Calculations on orthorhombic SiS2 with G0W0+BSE yield a binding energy E_bind of the lowest momentum-direct exciton of 1.295 eV and a n_BSE(589 nm) of 2.022.
With HSE06+BSE, we obtain for RbO (space group Cmce, no. 64) a binding energy E_bind of the lowest momentum-direct exciton of 2.281 eV.